Calculated properties

r²SCAN run on LiCu3 (P6_3/mmc, #194), (10-10) facet finished: surface formation energy = 1.23 J/m2
r²SCAN run on BaGdO2F (Imma), (010) surface finished: surface formation energy = 0.80 J/m2
r2SCAN+rVV10 run on tantalum (Pm-3n, #223), (110) facet finished: surface formation energy = 2.97 J/m2; vs expt.: Ta (bcc, Im-3m): mean surface energy 2.8 J/m²
r2SCAN+U run on BeV2O4 (P2_1/c, #14), (100) facet (remark: may be polar) finished: surface formation energy = 1.70 J/m2